splitting of surface-bound N2H4 into 2 surface-bound NH2 fragments on the (321) face of molybdenum already carrying 2.7 CH2CHCH2 per square nanometer, supercell area of 1.11 nm² | harmonic transition-state theory on RPBE//rev-vdW-DF2 | log10(k_rev/s⁻¹) at 300 °C, per site at unit coverages -13.7
Ti5Si3 in P63/mcm, no. 193, vacancy-assisted potassium migration, Ti sublattice, paired with V_Ti, rich limits at the elemental references or the onset of spontaneous vacancy formation, other compounds not considered | optB86b-vdW on r2SCAN geometries (remark: the same calculation in r2SCAN missed its lab check; diffusion in real samples may be far faster) | Ti-rich activation energy for diffusion via equilibrium vacancies 5.16 eV | Si-rich activation energy for diffusion via equilibrium vacancies 3.92 eV
the reaction Ni(EtCp)2* → Ni(EtCp)* + (EtCp)* on Al/Ni-terminated NiAl(110) precovered with 4.9 C2H5 per nm², 1.64 nm² cell | r2SCAN+rVV10//rev-vdW-DF2 (remark: the same calculation in rev-vdW-DF2 missed its lab check on clean surfaces' barriers; only an estimate, as no saddle converged; the clean surface's value is doubtful) | change in transition-state energy from the clean surface, with both energies relative to the gas 1.12 eV
surface reaction Si(CH3)3(OC(CH3)(CHC(CH3)(O)))(ads) → acac(ads) + Si(CH3)3(ads) on Cu(111), acac: acetylacetonate | harmonic transition-state theory on RPBE//rev-vdW-DF2 (remark: the reactant is unbound in this method, so this means little) | lg(k_fwd/s⁻¹) at 200 °C -9.9 | lg(k_fwd/s⁻¹) at 300 °C -6.0 | lg(k_fwd/s⁻¹) at 400 °C -3.2
rutile SnO2 in P42/mnm, no. 136, substitutional iridium on the tin site (IrSn), charge +2, spin 1/2, about D2h symmetry, nucleus: Sn with 6 O at 2.05 to 2.12 Å, 3.22 Å from the atom with the most spin, mean of 2 alike | r2SCAN on HSE06 geometries (remark: the isotropic part lacks core polarization) | isotropic component of the tin-119 hyperfine tensor 107 MHz | ¹¹⁹Sn dipolar hyperfine coupling T (A∥ = a_iso + 2T) -1.22 MHz
amorphous In-Ga mixed oxide with a molar In-to-Ga ratio of 3:1, O atom (neighbours In at 2.14 Å (which has 5 O), In at 2.17 Å (6 O), In at 2.26 Å (6 O), In at 2.40 Å (6 O)), defect-free quenched configuration #4, spectral broadening 1 eV, measured ZnO peak used as the energy calibration standard | LAK with a full core hole on r2SCAN geometries (remark: such values missed their lab check; a learned potential made the glass) | oxygen K-edge photoabsorption onset (defined by σ reaching 0.25 Mb) 531.57 eV | center of mass of the O K-edge XAS spectrum between 528 and 548 eV 537.93 eV | O K-edge NEXAFS peak position (1st of 2) 533.3 eV | energy of the 2nd of 2 peaks in the O K-edge XANES 537.1 eV
5-atom Ag cluster on the Rh(111) surface, minimum-energy surface-parallel geometry | DFT-PBEsol | shortest Ag-Ag bond length in the cluster 2.78 angstrom | shortest distance to a surface Rh atom 2.68 angstrom | sum of the Bader charges of the cluster atoms 0.24 e | net spin magnetization of the cluster by Hirshfeld partitioning 0.0 Bohr magnetons | cluster–substrate binding energy excluding the relaxation of the detached cluster (positive = bound) 8.10 eV
bare monoclinic HfO2(-111), Cl atom (bonded to Cl, and to Hf of the surface) of intact adsorbed Cl2, coverage 0.76 per nm² | r2SCAN ΔSCF on r2SCAN+rVV10 geometries (remark: not checked against measurements; at best metastable, as a reacted form is lower; less sure, as electrons probably drifted into a level that the hole pulls down) | BE(Cl 2p3/2) − BE(Cl 2p3/2, Cl bonded to Cl in Cl2 gas) -1.60 eV | ΔBE_final-state(Cl 2p3/2) relative to Cl bonded to Cl in Cl2(g) -2.64 eV
amorphous Al2O3 on amorphous InGaZnO4, model's only O atom bonded to two Al and two In in the amorphous Al2O3 in a stack | PBEsol on HSE06 geometries (remark: atoms' shifts narrowly missed their lab check; one small model of the interface) | O 1s ΔBE (initial state) vs. the a-Al2O3 interior average 0.72 eV
4H-SiC, pair made of substitutional beryllium on the silicon site and a fluorine interstitial (Be(Si)–F(i)), 4H polytype, charge 0, spin 1/2, on the hexagonal site of Si, about Cs symmetry, nucleus: Si with 4 C at 1.84 to 1.89 Å, 1.84 Å from the atom with the most spin | hybrid DFT (HSE06) (remark: the isotropic part lacks core polarization) | smallest-magnitude principal value of the ²⁹Si hyperfine tensor 27.1 MHz | intermediate-magnitude principal value of the ²⁹Si hyperfine tensor 28.7 MHz | ²⁹Si principal hyperfine coupling constant of largest magnitude 31.0 MHz
interstitial O atom in the vicinity of the a-HfO2/a-Al2O3 interface, inside the amorphous HfO2 film, 5.8 Å off interface 1, +2 state bonded to 3 hafnium and 1 oxygen, -2 state bonded to 4 hafnium | hybrid DFT (HSE06) (remark: one site in one model) | net spin moment of the cell at charge 0 0.00 Bohr magnetons | shortest bond distance from the O atom, to a neighboring O, charge state 0 1.446 angstrom | q_IAO(O), charge state 0 -0.42 e
Si3H8* → SiH3SiH2* + SiH3* on Cl-precovered (8.5 nm⁻²) Co/Si-terminated CoSi(100), supercell area of 1.17 nm² | r2SCAN+rVV10//rev-vdW-DF2 (remark: the same calculation in rev-vdW-DF2 missed its lab check on clean surfaces' barriers; the surface itself rearranges; the layer rearranges into a higher form than its reference, and a lower one may exist; the energy of spin polarization is rev-vdW-DF2's; no saddle, and the path may rise further; the slab's lower magnetic state isn't used) | peak energy of the proposed pathway relative to the adsorbed products at infinite separation 2.55 eV
gas-phase conversion of SiH3OCH3 to SiH4 via protonolysis by H2 with release of CH3OH | ωB97M-V//ωB97X-D3(BJ) | enthalpy change of the reaction at 298 K 75.8 kJ/mol | free enthalpy of reaction ΔrG at 100 °C and 1 bar 69.7 kJ/mol | free enthalpy of reaction ΔrG at 200 °C and 1 bar 68.3 kJ/mol | free enthalpy of reaction ΔrG at 300 °C and 1 bar 67.1 kJ/mol | free enthalpy of reaction ΔrG at 400 °C and 1 bar 66.2 kJ/mol
gas-phase dissociative electron attachment e⁻ + CoCp(PF3) → CoCp⁻ + PF3 | r2SCAN-D4//ωB97X-D3(BJ) (remark: not checked against measurements; a structure keeps a stray imaginary mode) | thermodynamic threshold energy at 0 K 1.31 eV
bare CuO(111), ligand transfer O* + SF4 → O-SF3* + F*, which hands F to a top Cu atom (originally bonded to 3 O), 1.39 nm² cell | r2SCAN+rVV10 (remark: not checked against measurements; r2SCAN+rVV10 distorts this crystal's cell) | ΔE_rxn (separated reactants → product) -1.35 eV
Aurivillius-phase SrBi2Ta2O9 in Cmc21, no. 36, substitutional indium on the bismuth site (InBi) | r2SCAN with HSE06 band edges (remark: a lower state may be missing; such peaks were too low in GaN) | peak emission energy Eem for hole capture at charge -2 (if radiative) 1.93 eV
ferroelectric Pca2_1 Hf0.5Zr0.5O2(001) film sandwiched between Mo(110) electrodes under short-circuit conditions, 8 cation planes thick, ordered alloy, bcc Mo strained to fit the film, single domain, polarization counted from cubic fluorite, with Sn in place of all the outermost cations at its top interface, polarized away from the top interface | PBEsol on r2SCAN+rVV10 geometries (remark: not checked against measurements; an interface reacted) | out-of-plane E-field in the film (negative if depolarizing) -4.8 MV/cm
reaction Ir(acac)* + H* → Ir* + Hacac* on Ir(211), Hacac: acetylacetone (enol), acac: acetylacetonate | harmonic transition-state theory on RPBE//rev-vdW-DF2 (remark: the saddle is only one stage's, and another may be higher; DFT didn't follow the whole path) | log₁₀(k1/s⁻¹), forward step, per site with θ = 1 for each adsorbed reactant, T = 200 °C -3.0 | log₁₀(k1/s⁻¹), forward step, per site with θ = 1 for each adsorbed reactant, T = 300 °C -0.1 | log₁₀(k1/s⁻¹), forward step, per site with θ = 1 for each adsorbed reactant, T = 400 °C 1.8 | log10(k_rev/s⁻¹) at 300 °C, per site at unit coverages 5.2
bare (0001) β-Si3N4, N atom (bonded to N and O) of intact adsorbed N2O, surface coverage 0.67 nm⁻² | r2SCAN on r2SCAN+rVV10 geometries (remark: the surface is metastable, as it has a lower form) | ground-state q_Bader(N) 0.23 e
HfN in Fm-3m, no. 225, substitutional yttrium on the hafnium site (YHf) | PBEsol on r2SCAN geometries (remark: not checked against measurements) | solution energy of Y relative to bulk Y and bulk Hf 0.04 eV
InGaZnO4 (amorphous, quench rate = 3 K/ps), Ga atom (bonded to 5 O; 2.55 Å from the defect) at an O vacancy holding one H (charge +1; as H on metal; the missing O was bonded to 1 In, 1 Ga and 1 Zn; nearest metals Zn at 1.8 Å, In at 2.0 Å, Ga at 2.5 Å, Ga at 3.3 Å and In at 3.7 Å) | HSE06 on r2SCAN geometries (remark: such values missed their lab check; a learned potential made the glass) | ⁷¹Ga quadrupolar coupling constant C_Q 22.2 MHz
reaction Ti(CH3)2Cp2* → Ti(CH3)2(Cp)* + (Cp)* on Si-terminated C49-TiSi2(021) (axes a < c < b) | harmonic transition-state theory on optB88-vdW//rev-vdW-DF2 (remark: the same calculation in rev-vdW-DF2 missed its lab check on barriers; the path may rise further; the barrier may be far too high, as the path may not begin at the reactant's lowest pose; only an estimate, as no saddle converged) | lg(k_fwd/s⁻¹) at 200 °C -0.3 | lg(k_fwd/s⁻¹) at 300 °C 2.2 | lg(k_fwd/s⁻¹) at 400 °C 4.0 | log10(k_rev/s⁻¹) at 300 °C, per site at unit coverages 1.6 | log10 of the fraction of gas-phase collisions with the surface that lead to reaction at 300 °C -5.1
Ge_Zn-H complex near the a-HfO2/a-InGaZn4O7 interface, d_int = 1.7 Å (in a-InGaZn4O7, from interface #1) | DFT (r2SCAN) (remark: one site in one model; shallow levels aren't counted) | stable charge state across the a-InGaZn4O7 band gap 3 e
reaction Ni(CH2CHCH2)(Cp)* → Ni(CH2CHCH)(Cp)* + H* on Ni/Si-terminated NiSi(111) precovered with 1.7 CH2CHCH2 per nm², supercell area of 1.16 nm² | harmonic transition-state theory on RPBE//rev-vdW-DF2 (remark: may be too fast, as any rise to the separated fragments isn't counted) | lg(k_fwd/s⁻¹) at 200 °C 2.1 | lg(k_fwd/s⁻¹) at 300 °C 4.0 | lg(k_fwd/s⁻¹) at 400 °C 5.4 | log10 of the reactive uptake coefficient at 300 °C, excluding site blocking by the layer -11.8
OsAl in Pm-3m, no. 221, substitutional yttrium on the aluminum site (YAl), chemical potentials bounded by the elemental phases or spontaneous vacancy formation, competing compounds not considered | PBEsol on r2SCAN geometries (remark: not checked against measurements) | dissolution energy of Y from bulk Y (Os-rich) 1.24 eV | dissolution energy of Y from bulk Y (Al-rich) 1.95 eV
Cl diffusion along the coherent interface of Ir(111) with Ru(0001), matched at 1:1 surface cells, rotated by 0°, Ru strained by 0.5% and 0.5% | DFT (r2SCAN) (remark: this method missed its lab check; an idealized interface; the defect probably lies lower away from the interface) | ΔE_int for Cl (interstitial or interstitialcy, relative to the most stable Cl state there) 3.15 eV
CH3CH(CH3)NH2 adsorbed on Al/Cu-terminated θ-CuAl2(101) | RPBE//rev-vdW-DF2 (remark: the same calculation in rev-vdW-DF2 missed its lab check on binding energies) | ΔG_ads (harmonic approximation, 200 °C, 10 Pa) 0.78 eV | ΔG_ads (harmonic approximation, 300 °C, 10 Pa) 1.04 eV | ΔG_ads (harmonic approximation, 400 °C, 10 Pa) 1.29 eV
a Ge dangling bond (backed by three Si) near the interface of SiO2 on relaxed Si0.75Ge0.25(001), 0.5 Å into the Si0.75Ge0.25 from interface 2, total charge +1, reaction: Ge-H + H in a bond of the channel → bare Ge + H2 | HSE06 + transition-state theory with a kT/h prefactor (remark: one path at one site in one model; may include a change elsewhere in the stack; this method missed its lab check) | log10 of the ZPE-corrected reverse rate constant in s⁻¹ at 125 °C 5.5 | log10 of the ZPE-corrected reverse rate constant in s⁻¹ at 400 °C 8.8
GaN(0001) with 75% OH and 25% H2O on the top-layer Ga sites, C atom (in C2H5Zn; bonded to 3 H and C) of the adsorbed product of the step O-H* + ZnEt2 → O-ZnEt* + C2H6, surface coverage 0.95 nm⁻² | PBEsol ΔSCF on r2SCAN+rVV10 geometries (remark: its lab check passed, but had no case like this; the slab has an unscreened polarization field; the surface is metastable, as it has a lower form; the slab's own field lowers the top's lines by roughly 0.2 eV against the substrate's; the product may have lower forms) | C 1s core-level binding energy (CLBE, from the surface's pre-adsorption vacuum level, aligned to one measured peak) 289.10 eV
NH2/H-terminated AlN(10-10) (one NH2 per surface Al, one H per surface N), reaction N-AlMeCl* + H → N-AlMe* + HCl (ligand's removal by a hydrogen atom; following N-H* + AlMe2Cl → N-AlMeCl* + CH4; the grafted Al is bonded to one N and one NH2 of the surface), cell area 0.93 nm² | HSE06-D3(BJ)//r2SCAN+rVV10 (remark: not checked against measurements; a lower path may exist; no saddle was found) | forward barrier from the adsorbed state 1.39 eV
amorphous indium tungsten zinc oxide (In:W:Zn = 3:1:2 in atomic ratio) with interstitial hydrogen, In–H configuration (1.73 Å), 2.45 Å between H and the closest O, charge state q = -1 | DFT (r2SCAN) (remark: a learned potential made the glass; this method's wavenumbers just missed their lab check) | highest-frequency H vibrational mode (harmonic) 1720 1/cm | Bader atomic charge of H -0.35 e
aqueous equilibrium [WO3(OH)]⁻ + C6H5NO2 ⇌ [WO2(C6H4NO2)(OH)2]⁻, ligand, in any protonation state: picolinate | PBE0-D3(BJ)/SMD//B3LYP-D4 with 12 explicit outer waters (remark: not checked against measurements, and ωB97M-V/SMD's mean absolute error on binding constants is 2.5 log units) | logarithmic equilibrium constant log K at 25 °C 1.0